Task: estimate the r2SCAN meta-GGA result for an In atom (bonded to 6 O; 3.69 Å from the defect) at interstitial H (charge -1; as H on metal; nearest metals Zn at 1.7 Å, In at 1.9 Å, Zn at 2.8 Å, Zn at 3.0 Å and Zn at 3.4 Å) in amorphous oxide of In and Zn in the atomic ratio 2:1 (remark: not checked against measurements; a learned potential made the glass; usually not the lowest form at this charge; includes a lasting rearrangement of the glass; without the cell's charged background, about 0.2 eV higher per unit of positive charge; with the core hole its sign may differ).
Answer: initial-state In 1s binding-energy shift (relative to its element's mean in the defect-free film) -0.42 eV and initial-state In 1s binding-energy shift (relative to the same atom without the defect) -0.02 eV

Task: estimate the r2SCAN meta-GGA result for an In atom (neighbours O at 2.06, 2.08, 2.29 and 2.35 Å; H at 1.75 Å; nearest metal Zn at 3.14 Å; 1.75 Å from the defect) at an O vacancy holding one H (charge -1; as H on metal; the missing O was bonded to 4 In; nearest metals In at 2.1 Å, In at 2.1 Å, In at 2.5 Å, In at 2.6 Å and In at 2.8 Å) in amorphous InGaZnO_x (In/Ga/Zn molar ratio 3/1/1) (remark: not checked against measurements; a learned potential made the glass; it may ionize in a larger cell; metals trap two of the electrons, and in HSE06 such forms are almost never as stable as charge +1; without the cell's charged background, about 0.2 eV higher per unit of positive charge; with the core hole its sign may differ).
Answer: initial-state In 1s binding-energy shift (relative to its element's mean in the defect-free film) 0.20 eV and initial-state In 1s binding-energy shift (relative to the same atom without the defect) 0.12 eV

Q: What does r2SCAN meta-GGA give for an In atom (bonded to 5 O; to 6 O without the defect; 2.36 Å from the defect) at an O vacancy holding one H (charge -1; as H on metal; the missing O was bonded to 2 In and 2 Zn; nearest metals Zn at 1.8 Å, Zn at 1.9 Å, In at 2.4 Å, In at 3.1 Å and Zn at 3.5 Å) in amorphous InGaZnO_x (In/Ga/Zn molar ratio 2/1/3) (remark: not checked against measurements; a learned potential made the glass; the structure isn't a minimum in HSE06; it may ionize in a larger cell; metals trap two of the electrons, and in HSE06 such forms are almost never as stable as charge +1; without the cell's charged background, about 0.2 eV higher per unit of positive charge; with the core hole its sign may differ)?
A: The initial-state In 1s binding-energy shift (relative to its element's mean in the defect-free film) is 0.46 eV and the initial-state In 1s binding-energy shift (relative to the same atom without the defect) is 0.49 eV.

Q: What does r2SCAN meta-GGA give for an In atom (bonded to 6 O; 3.72 Å from the defect) at an O vacancy (charge +2; the missing O was bonded to 3 In; nearest metals In at 2.3 Å, In at 2.5 Å, In at 2.8 Å, In at 3.2 Å and In at 3.2 Å) in amorphous oxide of In and Zn in the atomic ratio 5:1 (remark: not checked against measurements; a learned potential made the glass; without the cell's charged background, about 0.2 eV higher per unit of positive charge; with the core hole its sign may differ)?
A: The initial-state In 1s binding-energy shift (relative to its element's mean in the defect-free film) is 0.02 eV and the initial-state In 1s binding-energy shift (relative to the same atom without the defect) is 0.28 eV.

Q: What does r2SCAN meta-GGA give for an In atom (bonded to 5 O; 3.88 Å from the defect) at an O vacancy holding two H (charge +2; as one H on metal and a hydroxyl; the missing O was bonded to 1 In and 2 Ga; nearest metals Ga at 2.0 Å, Ga at 2.1 Å, In at 2.4 Å, In at 3.0 Å and Ga at 3.7 Å) in amorphous oxide of In and Ga in the atomic ratio 2:1 (remark: not checked against measurements; a learned potential made the glass; without the cell's charged background, about 0.2 eV higher per unit of positive charge; with the core hole its sign may differ)?
A: The initial-state In 1s binding-energy shift (relative to its element's mean in the defect-free film) is 0.01 eV and the initial-state In 1s binding-energy shift (relative to the same atom without the defect) is -0.15 eV.

Task: estimate the r2SCAN meta-GGA result for an In atom (bonded to 5 O and 1 H; to 6 O without the defect; 2.16 Å from the defect) at interstitial H (charge -1; as H on metal; nearest metals Ga at 1.7 Å, In at 2.2 Å, Ga at 2.8 Å, Zn at 2.9 Å and In at 3.0 Å) in amorphous InGaZnO_x (In/Ga/Zn molar ratio 2/3/1) (remark: not checked against measurements; a learned potential made the glass; usually not the lowest form at this charge; includes a lasting rearrangement of the glass; without the cell's charged background, about 0.2 eV higher per unit of positive charge; with the core hole its sign may differ).
Answer: initial-state In 1s binding-energy shift (relative to its element's mean in the defect-free film) 0.03 eV and initial-state In 1s binding-energy shift (relative to the same atom without the defect) 0.23 eV

Task: estimate the r2SCAN meta-GGA result for an In atom (bonded to 6 O; 3.68 Å from the defect) at an O vacancy holding one H (charge +1; as H on metal; the missing O was bonded to 3 Ga; nearest metals Ga at 2.0 Å, Ga at 2.1 Å, Ga at 2.2 Å, In at 3.5 Å and In at 3.7 Å) in amorphous oxide of In and Ga in the atomic ratio 1:5 (remark: not checked against measurements; a learned potential made the glass; without the cell's charged background, about 0.2 eV higher per unit of positive charge; with the core hole its sign may differ).
Answer: initial-state In 1s binding-energy shift (relative to its element's mean in the defect-free film) 0.14 eV and initial-state In 1s binding-energy shift (relative to the same atom without the defect) 0.07 eV

Q: What does r2SCAN meta-GGA give for an In atom (with a share of the trapped electrons; neighbours O at 2.11, 2.15 and 2.17 Å; nearest metal In at 2.71 Å; 2.01 Å from the defect) at an O vacancy with one H 3.7 Å away (charge -1; as H on metal; the missing O was bonded to 2 In and 1 Ga; the metals nearest to the vacant site are In at 2.0 Å, In at 2.0 Å, In at 3.4 Å, In at 3.4 Å and In at 3.5 Å) in amorphous oxide of In and Ga in the atomic ratio 3:1 (remark: not checked against measurements; a learned potential made the glass; metals trap two of the electrons, and in HSE06 such forms are almost never as stable as charge +1; without the cell's charged background, about 0.2 eV higher per unit of positive charge; with the core hole its sign may differ)?
A: The initial-state In 1s binding-energy shift (relative to its element's mean in the defect-free film) is 0.36 eV and the initial-state In 1s binding-energy shift (relative to the same atom without the defect) is 0.17 eV.

Task: estimate the r2SCAN meta-GGA result for an In atom (bonded to 5 O and 1 H; to 6 O without the defect; 1.98 Å from the defect) at an O vacancy holding two H (charge +2; as one H on metal and a hydroxyl; the missing O was bonded to 1 In and 2 Ga; nearest metals Ga at 1.9 Å, In at 2.2 Å, Ga at 2.5 Å, Ga at 2.8 Å and Ga at 3.6 Å) in amorphous In-Ga oxide (In:Ga = 1:2) (remark: not checked against measurements; a learned potential made the glass; without the cell's charged background, about 0.2 eV higher per unit of positive charge; with the core hole its sign may differ).
Answer: initial-state In 1s binding-energy shift (relative to its element's mean in the defect-free film) -0.27 eV and initial-state In 1s binding-energy shift (relative to the same atom without the defect) 0.38 eV

Q: What does r2SCAN meta-GGA give for an In atom (bonded to 5 O; to 6 O without the defect; 2.50 Å from the defect) at an O vacancy (charge +2; the missing O was bonded to 1 In and 3 Zn; nearest metals Zn at 2.1 Å, Zn at 2.1 Å, In at 2.5 Å, Zn at 2.8 Å and In at 3.3 Å) in amorphous oxide of In and Zn in the atomic ratio 1:3 (remark: not checked against measurements; a learned potential made the glass; without the cell's charged background, about 0.2 eV higher per unit of positive charge; with the core hole its sign may differ)?
A: The initial-state In 1s binding-energy shift (relative to its element's mean in the defect-free film) is 0.35 eV and the initial-state In 1s binding-energy shift (relative to the same atom without the defect) is 0.14 eV.

Q: What does r2SCAN meta-GGA give for an In atom (bonded to 6 O; 3.56 Å from the defect) at an O vacancy holding one H (charge -1; as H on metal; the missing O was bonded to 4 Zn; nearest metals Zn at 1.7 Å, Zn at 1.7 Å, Zn at 1.9 Å, Zn at 2.3 Å and Zn at 3.2 Å) in amorphous oxide of In and Zn in the atomic ratio 1:2 (remark: not checked against measurements; a learned potential made the glass; it may ionize in a larger cell; metals trap two of the electrons, and in HSE06 such forms are almost never as stable as charge +1; without the cell's charged background, about 0.2 eV higher per unit of positive charge; with the core hole its sign may differ)?
A: The initial-state In 1s binding-energy shift (relative to its element's mean in the defect-free film) is -0.03 eV and the initial-state In 1s binding-energy shift (relative to the same atom without the defect) is -0.07 eV.

Task: estimate the r2SCAN meta-GGA result for an In atom (bonded to 6 O; 3.94 Å from the defect) at interstitial H (charge -1; as a hydroxyl; nearest metals In at 2.5 Å, In at 2.6 Å, In at 2.7 Å, In at 2.9 Å and In at 3.0 Å) in amorphous In2O3 (remark: not checked against measurements; a learned potential made the glass; it may ionize in a larger cell; metals trap two of the electrons, and in HSE06 such forms are almost never as stable as charge +1; without the cell's charged background, about 0.2 eV higher per unit of positive charge; with the core hole its sign may differ).
Answer: initial-state In 1s binding-energy shift (relative to its element's mean in the defect-free film) -0.32 eV and initial-state In 1s binding-energy shift (relative to the same atom without the defect) -0.14 eV

Task: estimate the r2SCAN meta-GGA result for an In atom (bonded to 6 O; to 5 O without the defect; 3.04 Å from the defect) at an O vacancy with one H 3.1 Å away (charge -1; as H on metal; the missing O was bonded to 4 In; the metals nearest to the vacant site are In at 1.7 Å, In at 1.9 Å, In at 2.2 Å, In at 3.1 Å and In at 3.7 Å) in amorphous InGaZnO_x (In/Ga/Zn molar ratio 10/1/1) (remark: not checked against measurements; a learned potential made the glass; it may ionize in a larger cell; metals trap two of the electrons, and in HSE06 such forms are almost never as stable as charge +1; without the cell's charged background, about 0.2 eV higher per unit of positive charge; with the core hole its sign may differ).
Answer: initial-state In 1s binding-energy shift (relative to its element's mean in the defect-free film) 0.19 eV and initial-state In 1s binding-energy shift (relative to the same atom without the defect) -0.12 eV

Q: What does r2SCAN meta-GGA give for an In atom (bonded to 6 O; 3.22 Å from the defect) at an O vacancy with one H 3.3 Å away (charge -1; as H on metal; the missing O was bonded to 3 In and 1 Zn; the metals nearest to the vacant site are In at 1.7 Å, In at 2.1 Å, In at 2.5 Å, In at 2.7 Å and Zn at 3.7 Å) in amorphous InGaZnO_x (In/Ga/Zn molar ratio 3/1/2) (remark: not checked against measurements; a learned potential made the glass; it may ionize in a larger cell; metals trap two of the electrons, and in HSE06 such forms are almost never as stable as charge +1; without the cell's charged background, about 0.2 eV higher per unit of positive charge; with the core hole its sign may differ)?
A: The initial-state In 1s binding-energy shift (relative to its element's mean in the defect-free film) is -0.53 eV and the initial-state In 1s binding-energy shift (relative to the same atom without the defect) is -0.17 eV.

Task: estimate the r2SCAN meta-GGA result for an In atom (bonded to 5 O; 2.74 Å from the defect) at an O vacancy holding two H (charge 0; as two H on metals; the missing O was bonded to 3 In; nearest metals In at 1.9 Å, In at 2.1 Å, In at 2.3 Å, In at 3.1 Å and Ga at 3.4 Å) in amorphous In-Ga-Zn oxide (In:Ga:Zn = 2:1:1) (remark: not checked against measurements; a learned potential made the glass; with the core hole its sign may differ).
Answer: initial-state In 1s binding-energy shift (relative to its element's mean in the defect-free film) 0.49 eV and initial-state In 1s binding-energy shift (relative to the same atom without the defect) 0.05 eV

Task: estimate the r2SCAN meta-GGA result for an In atom (bonded to 6 O; 3.84 Å from the defect) at interstitial H (charge -1; as H on metal; nearest metals Zn at 1.6 Å, In at 1.9 Å, Zn at 2.2 Å, In at 3.2 Å and In at 3.2 Å) in amorphous oxide of In and Zn in the atomic ratio 1:1 (remark: not checked against measurements; a learned potential made the glass; usually not the lowest form at this charge; without the cell's charged background, about 0.2 eV higher per unit of positive charge; with the core hole its sign may differ).
Answer: initial-state In 1s binding-energy shift (relative to its element's mean in the defect-free film) -0.09 eV and initial-state In 1s binding-energy shift (relative to the same atom without the defect) -0.15 eV

Q: What does r2SCAN meta-GGA give for an In atom (bonded to 6 O; 2.83 Å from the defect) at interstitial H (charge -1; as a hydroxyl; nearest metals Zn at 2.6 Å, In at 2.7 Å, Ga at 2.8 Å, Zn at 2.8 Å and In at 2.8 Å) in amorphous InGaZnO_x (In/Ga/Zn molar ratio 5/1/6) (remark: not checked against measurements; a learned potential made the glass; it may ionize in a larger cell; metals trap two of the electrons, and in HSE06 such forms are almost never as stable as charge +1; without the cell's charged background, about 0.2 eV higher per unit of positive charge; with the core hole its sign may differ)?
A: The initial-state In 1s binding-energy shift (relative to its element's mean in the defect-free film) is 0.13 eV and the initial-state In 1s binding-energy shift (relative to the same atom without the defect) is 0.15 eV.

Q: What does r2SCAN meta-GGA give for an In atom (bonded to 5 O and 1 H; to 6 O without the defect; 1.86 Å from the defect) at an O vacancy holding two H (charge 0; as two H on metals; the missing O was bonded to 2 In, 1 Ga and 1 Zn; nearest metals Zn at 2.1 Å, In at 2.2 Å, Ga at 2.3 Å, In at 2.4 Å and In at 3.3 Å) in amorphous InGaZnO_x (In/Ga/Zn molar ratio 1/2/1) (remark: not checked against measurements; a learned potential made the glass; with the core hole its sign may differ)?
A: The initial-state In 1s binding-energy shift (relative to its element's mean in the defect-free film) is 0.09 eV and the initial-state In 1s binding-energy shift (relative to the same atom without the defect) is 0.41 eV.

Q: What does r2SCAN meta-GGA give for an In atom (bonded to 6 O; 3.49 Å from the defect) at an O vacancy holding one H (charge -1; as H on metal; the missing O was bonded to 2 In and 1 Ga; nearest metals In at 1.9 Å, In at 2.1 Å, Ga at 2.4 Å, Ga at 3.3 Å and Ga at 3.4 Å) in amorphous InGaZnO_x (In/Ga/Zn molar ratio 3/2/1) (remark: not checked against measurements; a learned potential made the glass; it may ionize in a larger cell; metals trap two of the electrons, and in HSE06 such forms are almost never as stable as charge +1; without the cell's charged background, about 0.2 eV higher per unit of positive charge; with the core hole its sign may differ)?
A: The initial-state In 1s binding-energy shift (relative to its element's mean in the defect-free film) is -0.34 eV and the initial-state In 1s binding-energy shift (relative to the same atom without the defect) is -0.21 eV.

Task: estimate the r2SCAN meta-GGA result for an In atom (bonded to 5 O; 3.73 Å from the defect) at an O vacancy holding one H (charge -1; as H on metal; the missing O was bonded to 2 Ga; nearest metals Ga at 1.9 Å, Ga at 2.3 Å, Zn at 2.6 Å, Ga at 2.9 Å and Zn at 3.0 Å) in amorphous In-Ga-Zn oxide (In:Ga:Zn = 1:4:1) (remark: not checked against measurements; a learned potential made the glass; metals trap two of the electrons, and in HSE06 such forms are almost never as stable as charge +1; without the cell's charged background, about 0.2 eV higher per unit of positive charge; with the core hole its sign may differ).
Answer: initial-state In 1s binding-energy shift (relative to its element's mean in the defect-free film) -0.32 eV and initial-state In 1s binding-energy shift (relative to the same atom without the defect) 0.12 eV

Task: estimate the r2SCAN meta-GGA result for an In atom (bonded to 6 O; 3.98 Å from the defect) at an O vacancy (charge +2; the missing O was bonded to 4 Zn; nearest metals Zn at 1.9 Å, Zn at 1.9 Å, Zn at 2.1 Å, Zn at 2.3 Å and Zn at 3.4 Å) in amorphous oxide of In and Zn in the atomic ratio 1:5 (remark: not checked against measurements; a learned potential made the glass; includes a lasting rearrangement of the glass; without the cell's charged background, about 0.2 eV higher per unit of positive charge; with the core hole its sign may differ).
Answer: initial-state In 1s binding-energy shift (relative to its element's mean in the defect-free film) -0.67 eV and initial-state In 1s binding-energy shift (relative to the same atom without the defect) -0.13 eV

Task: estimate the r2SCAN meta-GGA result for an In atom (bonded to 5 O; 2.48 Å from the defect) at interstitial H (charge -1; as a hydroxyl; nearest metals In at 2.5 Å, Zn at 2.7 Å, Zn at 2.7 Å, In at 3.6 Å and Ga at 3.6 Å) in InGaZnO4 (amorphous, low density, 4.75 g/cm³) (remark: not checked against measurements; a learned potential made the glass; metals trap two of the electrons, and in HSE06 such forms are almost never as stable as charge +1; without the cell's charged background, about 0.2 eV higher per unit of positive charge; with the core hole its sign may differ).
Answer: initial-state In 1s binding-energy shift (relative to its element's mean in the defect-free film) -0.34 eV and initial-state In 1s binding-energy shift (relative to the same atom without the defect) -0.04 eV

Q: What does r2SCAN meta-GGA give for an In atom (bonded to 6 O; 2.97 Å from the defect) at interstitial H (charge +1; as a hydroxyl; nearest metals Zn at 2.4 Å, Ga at 2.4 Å, In at 2.4 Å, In at 2.5 Å and Zn at 2.6 Å) in amorphous InGaZnO_x (In/Ga/Zn molar ratio 5/1/3) (remark: not checked against measurements; a learned potential made the glass; without the cell's charged background, about 0.2 eV higher per unit of positive charge; with the core hole its sign may differ)?
A: The initial-state In 1s binding-energy shift (relative to its element's mean in the defect-free film) is -0.24 eV and the initial-state In 1s binding-energy shift (relative to the same atom without the defect) is 0.21 eV.

Task: estimate the r2SCAN meta-GGA result for an In atom (with a share of the trapped electrons; neighbours O at 2.28, 2.29, 2.34 and 2.42 Å; H at 2.30 Å; nearest metal Zn at 2.81 Å; 1.68 Å from the defect) at an O vacancy with one H 2.1 Å away (charge -1; as H on metal; the missing O was bonded to 3 In and 1 Zn; the metals nearest to the vacant site are Zn at 1.7 Å, In at 1.7 Å, In at 2.1 Å, In at 2.6 Å and Zn at 3.6 Å) in amorphous InGaZnO_x (In/Ga/Zn molar ratio 2/1/2) (remark: not checked against measurements; a learned potential made the glass; it may ionize in a larger cell; metals trap two of the electrons, and in HSE06 such forms are almost never as stable as charge +1; without the cell's charged background, about 0.2 eV higher per unit of positive charge; with the core hole its sign may differ).
Answer: initial-state In 1s binding-energy shift (relative to its element's mean in the defect-free film) 0.48 eV and initial-state In 1s binding-energy shift (relative to the same atom without the defect) 0.25 eV